Computed values

As3Ba2GaPd4 (space group P-4m2) / r2SCAN / volume 21.1 Å³ per atom
GaPd6Sc2 (space group R-3m) / r2SCAN / electrons per atom (filled shells, Sc 3d) 1.6 / band centre from the Fermi level (filled shells, Sc 3d) -2.52 eV / electrons per atom (filled shells, Pd 4d) 9.3 / band centre from the Fermi level (filled shells, Pd 4d) -3.17 eV / electrons per atom (filled shells, Ga 4s) 1.2 / band centre from the Fermi level (filled shells, Ga 4s) -7.42 eV
BaMg3(CO3)4 (space group R32) / r2SCAN / mean Bader basin volume (Ba) 21.6 Å³ / mean Bader basin volume (Mg) 4.8 Å³ / mean Bader basin volume (C) 3.0 Å³ / mean Bader basin volume (O) 14.2 Å³
Ni3Se4Tl2 (space group Fmmm) / r2SCAN shifted to the HSE06 gap / refractive index at 589 nm (along a) 4.21 / refractive index at 589 nm (along b) 4.53 / refractive index at 589 nm (along c) 4.16